Simulation summary

PBE predicts that LaYAlScO6 (R3) has an elastic Debye temperature of 498.2 K.

PBEsol gives SnZr2O6 (C2) an elastic Debye temperature of 173.8 K.

PBEsol predicts that alpha-Ti has an elastic Debye temperature of 401.2 K. When it is measured, the Debye temperature is 420 K (hcp, determined near 4 K).

PBE predicts that Hf2SnSiO8 (I-4m2) has an elastic Debye temperature of 425.7 K.

SevenNet-0 (machine-learned potential) predicts that Ga4PAs3 (Amm2) has an elastic Debye temperature of 284.4 K.

r2SCAN predicts that InGaAlSb3 (P3m1) has an elastic Debye temperature of 250.1 K.

PBE gives cubic ZrN an elastic Debye temperature of 658.2 K. Experimentally, it has a Debye temperature of 515 K (calorimetric).

PBEsol gives Co (Fm-3m) an elastic Debye temperature of 546.1 K. As measured, it has a Debye temperature of 410 K (cubic).

PBE gives AlB2-type YB2 (P6/mmm) an elastic Debye temperature of 785.1 K.

LDA predicts that Al2PAs (P3m1) has an elastic Debye temperature of 450.3 K.

WC gives LiPSe2 (C2/m) an elastic Debye temperature of 265.2 K.

PBE+D3(BJ) gives SrAu2 (P6/mmm) an elastic Debye temperature of 158.7 K.

PBE+D4 gives BaInO2I (Cmcm) an elastic Debye temperature of 195.3 K.

PBEsol gives face-centered cubic Ni an elastic Debye temperature of 518.8 K. Experimentally, it has a Debye temperature of 375 K (fcc, mean value).

optB88-vdW gives SiGe (P-6m2) an elastic Debye temperature of 448.3 K.

PET-OMAD-S+D3(BJ) (machine-learned potential) predicts that Ga3PAsSb (Imm2) has an elastic Debye temperature of 301.7 K.

PBEsol predicts that SnS (Pnma) has an elastic Debye temperature of 247.7 K. As measured, SnS (Pnma) has a Debye temperature of 270 K (orthorhombic, 80 K).

PET-OMAD-S (machine-learned potential) predicts that IrAl3 (Pm-3m) has an elastic Debye temperature of 329.1 K.

GFN1-xTB (tight binding) gives Sn3Ge4Si3 (Cm) an elastic Debye temperature of 255.4 K.

MACE-MPA-0 (machine-learned potential) gives Al3As2P (Cmc21) an elastic Debye temperature of 394.0 K.

PBEsol predicts that HfTiN2 (P4/mmm) has an elastic Debye temperature of 644.5 K.

PBEsol gives Ga2Al2SiO8 (C2/m) an elastic Debye temperature of 696.5 K.

PBE predicts that In2PAs (C2) (remark: doubtful) has an elastic Debye temperature of 239.7 K.

r2SCAN gives LaPtSb (P-6m2) an elastic Debye temperature of 200.9 K.

GFN1-xTB (tight binding) gives lonsdaleite (C) (P63/mmc) an elastic Debye temperature of 2206 K. Experimentally, C (diamond, Fd-3m) has a Debye temperature of 1860 K (approximate).

PBEsol predicts that MgGeN2 (R-3m) has an elastic Debye temperature of 820.0 K.

PET-OMat-S (machine-learned potential) predicts that Al8As7P (Pmm2) has an elastic Debye temperature of 396.7 K.

PBEsol predicts that In2GaAlO6 (P-6m2) has an elastic Debye temperature of 533.3 K.

PBE gives Ge4SSeTe2 (P2/m) an elastic Debye temperature of 309.1 K.

PBE predicts that CrN (P-6m2) has an elastic Debye temperature of 958.9 K.

PET-OMat-S (machine-learned potential) predicts that RhAl (R-3m) has an elastic Debye temperature of 429.1 K.

SevenNet-l3i5 (machine-learned potential) gives ScN (P63/mmc) an elastic Debye temperature of 756.1 K. When ScN (Fm-3m) is measured, the Debye temperature is 721 K.